First-principles data

According to detailed balance with unit sticking on rev-vdW-DF2, CO adsorbed on the Al/Sc-terminated Al₃Sc(111) surface (remark: this method missed its lab check on binding energies; some starts fell apart, so it may be short-lived) has a log10 of the desorption rate constant in s⁻¹ (200 °C) of 3.5, a log10 of the desorption rate constant in s⁻¹ (300 °C) of 5.5 and a log10 of the desorption rate constant in s⁻¹ (400 °C) of 6.9.